DFT results

- pristine Pd(111), surface Pd atom (bonded to H and 9 Pd; level with the adsorbate-free surface's top heavy atom; one of 6 alike) beside reacted SiH4 (split into SiH (on Pd) and 3 × H (on Pd)), coverage 0.95 per nm²: r²SCAN+rVV10 (remark: other products may be lower) length of the Pd–H bond 1.77 angstrom, shortest Pd–Pd bond 2.70 angstrom, maximum Pd–Pd bond length 2.79 angstrom